Compound; Space group; Case; Method; Remark; Result
TiP; P63/mmc; -; LDA (VWN); -; net spin moment 0.0 Bohr magnetons per atom
ordered Sc0.75In0.25N; #12; 46% unlike-species pairs, C2/m ordering; DFT-r2SCAN; -; V/N 12 Å³/atom
NaBiTe2; P3m1; -; PW91; doubtful: it includes the strain energy of another functional's geometry; E_form -0.4 eV/atom
ScNi6AsP3; #187; -; SCAN; -; density of states within about 0.4 eV of the Fermi energy 0.510 states/eV per atom
ordered Mg0.25Cd0.25Zn0.5O; #156; uniaxial strain ε = -3% along [1-100]; DFT-PBEsol; -; "hole conductivity effective mass (directional harmonic mean) 0.473 m0; strain energy per atom 3.585 meV atom⁻¹; stress along the uniaxial loading direction (positive for tension) -2.770 GPa"
CoPtPd2Ni4; #99; -; EAM (force field); -; "elastic constant C44 91.66 GPa; polycrystalline Poisson's ratio ν (Hill average) 0.355; polycrystalline P-wave velocity 4.764 km/s; vt (polycrystal) 2.261 km/s; Debye temperature derived from elastic moduli 327.9 K"
β-tridymite SiO2; P63/mmc; -3% biaxial strain in the (11-20) plane; DFT-PBE; -; half-trace of the in-plane stress tensor (compression negative) -6.347 GPa
Na2Pt; #194; (10-10) in-plane biaxial strain of +1.5%, no out-of-plane cell relaxation; DFT-PBE; -; "avg. NN distance rNN 2.950 angstrom; d_min(Pt–first shell) 2.868 angstrom; distance from Pt to its farthest first-shell neighbor 3.289 angstrom"